Simulation summary

1. wurtzite Si₀.₅Ge₀.₅: r²SCAN (remark: doubtful: it includes the strain energy of another functional's geometry) total-energy difference E − E_I4̄m2 -418.2 meV atom⁻¹
2. SnGe (P63mc): GFN1-xTB (tight binding) total-energy difference E − E_I4̄m2 152.8 meV atom⁻¹